Simulation summary

compound  symmetry  case  method  remark  formation energy [eV]
In5Ga2P6As  R3m, #160  P_i⁰, 42-atom cell, μi = μi(pure element)  MACE-MPA-0+D3(BJ) (machine-learned potential)  -  1.65
La3TlC  Pm-3m, #221  V_La⁰, 35-atom cell, μi = μi(pure element)  DFT (r2SCAN)  -  2.03
InP  -  O_i⁰, supercell size: 32 atoms, chemical potential limit: In-rich  r2SCAN+D3(BJ)  doubtful: it includes the strain energy of another functional's geometry  -1.31
ordered Ga0.75Al0.25As  P3m1, #156  As_Ga⁰ (site 2 of 6), 48-atom cell, μi = μi(pure element)  OFR2  doubtful: it includes the strain energy of another functional's geometry  2.14
Ba5Sr2Au2  P-3m1, #164  Sr_i⁰, 36-atom cell, μi = μi(pure element)  SCAN+rVV10  doubtful: it includes the strain energy of another functional's geometry  1.30
YAu2Si2  I4/mmm, #139  Au_i⁰, 25-atom cell, μi = μi(pure element)  hybrid DFT (HSE06)  doubtful: it includes the strain energy of another functional's geometry  2.52
NbW4Mo  P3m1, #156  V_Mo⁰, 36-atom cell, μi = μi(pure element)  DFT (r2SCAN)  doubtful  4.49
Zr2Ir3PtSi4  P-4m2, #115  Zr_Ir⁰ (4-fold site), 40-atom cell, μi = μi(pure element)  hybrid DFT (HSE06)  doubtful: it includes the strain energy of another functional's geometry  1.51
LuCu2Si2  I4/mmm, #139  V_Si⁰, 25-atom cell, μi = μi(pure element)  PET-OMAD-S (machine-learned potential)  -  1.76
Pd8Ge  I4/mmm  neutral Pd vacancy (next to 1 Ge and 11 Pd), 27-atom cell, Pd-rich  DFT (r2SCAN)  -  1.27
Al6PAs3Sb2  P3m1  neutral Al vacancy (site 5 of 6), 48-atom cell, from the pure elements  AM05  doubtful: it includes the strain energy of another functional's geometry  2.79
Ge8SiC  Imm2  neutral Ge vacancy (site 7 of 8), 50-atom cell, from the pure elements  DFT (PBEsol)  -  1.30
ordered GeS0.25Te0.75  Cm, #8  O_i⁰, 32-atom cell, μi = μi(pure element)  DFT (r2SCAN)  -  -0.75
SrMg6Au4  P-6m2, #187  V_Mg⁰ (11-fold site), 33-atom cell, μi = μi(pure element)  DFT (PBEsol)  -  1.59
CsRb4F5  C2/m  neutral Cs-on-Rb antisite (site 2 of 2), 30-atom cell, from the pure elements  DFT (PBEsol)  -  0.04
Ga3Al2N4P  Cm, #8  P_Ga⁰ (site 3 of 3), 30-atom cell, μi = μi(pure element)  hybrid DFT (HSE06)  -  2.82